Calculated properties

| Crystal | Symmetry | Functional | Result |
|---|---|---|---|
| CdGa2Se2Te2 | P1 | MACE-MPA-0+D3(BJ) (machine-learned potential) | GH 18.48 GPa; Young's modulus E in the Hill approximation 47.42 GPa; Poisson's ratio from the Hill-averaged bulk and shear moduli 0.283 |
| Ga4AlN2P3 | R3m | PET-OMAD-S (machine-learned potential) | GH 51.12 GPa; Young's modulus E in the Hill approximation 131.2 GPa; Poisson's ratio from the Hill-averaged bulk and shear moduli 0.283; HV (empirical estimate) 7.719 GPa; isotropic aggregate VP 6.257 km/s; transverse wave speed cT in a polycrystalline solid 3.440 km/s |
| Ir4Bi4Te3S | R3 | PET-OMAD-S (machine-learned potential) | GH 62.28 GPa; Young's modulus E in the Hill approximation 159.4 GPa; maximum zone-centre vibrational frequency of the computational cell 279.1 cm^-1; ΔE_mix vs. P213 IrBiTe and P213 IrBiS 41.29 meV/atom; Poisson's ratio from the Hill-averaged bulk and shear moduli 0.280; isotropic aggregate VP 4.034 km/s |
| Co5NiCu4 | P3m1 | PET-OMat-S (machine-learned potential) | GH 69.91 GPa; Young's modulus E in the Hill approximation 184.0 GPa; elastic tensor component C11 282.8 GPa; elastic tensor component C12 138.8 GPa; elastic tensor component C13 89.46 GPa; elastic tensor component C33 301.6 GPa |
| Ce2Ni2Al3Si5 | Cm | PET-OMat-S (machine-learned potential) | GH 50.73 GPa; Young's modulus E in the Hill approximation 129.8 GPa; maximum zone-centre vibrational frequency of the computational cell 403.0 cm^-1; ΔE_mix vs. Cmcm CeNiAl4 and Cmcm CeNiSi4 -41.72 meV/atom; Poisson's ratio from the Hill-averaged bulk and shear moduli 0.279; isotropic aggregate VP 5.643 km/s |
| Pt7Ni2 | P-31m | PET-OMat-S (machine-learned potential) | GH 65.54 GPa; Young's modulus E in the Hill approximation 179.2 GPa; elastic tensor component C11 327.1 GPa; elastic tensor component C12 185.1 GPa; elastic tensor component C13 166.5 GPa; elastic tensor component C33 336.1 GPa |
| Hf2TiN | Immm | PET-MAD-S 1.6 (machine-learned potential) | GH 86.32 GPa; Young's modulus E in the Hill approximation 216.2 GPa; Poisson's ratio from the Hill-averaged bulk and shear moduli 0.252; isotropic aggregate VP 4.920 km/s; transverse wave speed cT in a polycrystalline solid 2.833 km/s; Debye temperature from elastic wave velocities 370.4 K |
| In3GaP3Sb | Amm2 | HSE06 | GH 35.13 GPa; Young's modulus E in the Hill approximation 89.25 GPa; Poisson's ratio from the Hill-averaged bulk and shear moduli 0.270; HV (empirical estimate) 5.305 GPa; isotropic aggregate VP 4.753 km/s; transverse wave speed cT in a polycrystalline solid 2.667 km/s |